First-principles data

* trigonal InGa₃Te₃Se (P3m1), Ge_{Ga} (site 1 of 3), 1 in 12: DFT-LDA (remark: doubtful: it includes the strain energy of another functional's geometry) energy of substitution 1.09 eV
* orthorhombic Sr₃EuMg₄Bi₈ (Amm2): DFT (PBEsol) average distance between Sr and its 12 nearest neighbours 3.628 Å
* tetragonal CaCoNiSi₂(100) surface (I4̄m2), 3.9 Å film: HSE06 hybrid DFT E_vac − EF 3.87 eV
* hexagonal MoZn₃(0001) surface (P6₃/mmc), 11.1 Å film: r2SCAN meta-GGA average nearest-neighbor distance 2.631 Å, geometric slab thickness excluding atomic radii 9.151 Å, shortest interatomic contact 2.594 Å
* monoclinic Sc₈C₂O (C2/m), neutral Hᵢ, 33-atom cell: v2-sregTM electronic density of states near the Fermi level (within about 0.4 eV) 1.006 states/eV per atom
* CaGa2As2O7 (R32), S substituting for O (2-fold site), 4.76% S: HISS calculated widest gap in the density of states around EF 5.246 eV, calculated gap between the highest occupied and lowest unoccupied levels 5.246 eV
* trigonal Sc₃Ir₃Ge₂Si (P31m): HSE06 hybrid DFT electronic density of states near the Fermi level (within about 0.4 eV) 0.228 states/eV per atom
* tetragonal TiW₄Si₁₀ (I4/mmm): r2SCAN+SOC formation energy from the elements -0.31 eV atom⁻¹
* hexagonal FeIrGa (P6̄2m): PBEsol+SOC total magnetic moment per atom 0.98 μB/atom
* tetragonal CoAlGe (P4/nmm), Pb_{Ge}, 1 in 8: HSE06 hybrid DFT energy of substitution 1.44 eV
* cubic LaPt₄Ag (F4̄3m): DFT-LDA electronic density of states near the Fermi level (within about 0.4 eV) 0.565 states/eV per atom
* tetragonal Rh₃Zn (I4/mmm): r2SCAN+D3(BJ)-ATM electronic density of states near the Fermi level (within about 0.4 eV) 0.801 states/eV per atom